DFT results

formula	space group	system	theory	remark	result
PtPd4Bi	#12	(010)-oriented surface, 8.5 Å film	rev-vdW-DF2	doubtful: it includes the strain energy of another functional's geometry	surface energy 1.69 J/m^2
SrBi2S4	#63	As incorporated on the S sublattice (As_S) (next to 4 Bi), 12.5% As	HSE06	-	theoretical maximum gap around the Fermi energy 0.574 eV; theoretical energy separation between the highest filled and lowest empty states 0.574 eV; cell spin magnetic moment 1 Bohr magnetons
Fe2RhPd	#123	neutral Pd vacancy defect (Vac_Pd), 32-atom cell, from the pure elements	PBEsol	-	formation energy 2.30 eV
Y3Sc2InN6	#8	C incorporated on the N sublattice (C_N) (next to 2 In, 3 Sc and 1 Y), 1 in 12	LDA	doubtful: it includes the strain energy of another functional's geometry	ΔE_sub 4.45 eV